1. Zr2VReGe2 (P-4m2): r²SCAN heat of formation -0.65 eV/atom